Calculated properties

According to r²SCAN+rVV10, one C atom on free-standing h-BN monolayer with a V_4 pore (one N plus three neighbours removed) whose 6 rim atoms each bond one H (remark: not checked against measurements) has a further energy gain over its best ordinary site (at a site where it displaces an atom of the sheet, at coarser settings) of 1.39 eV.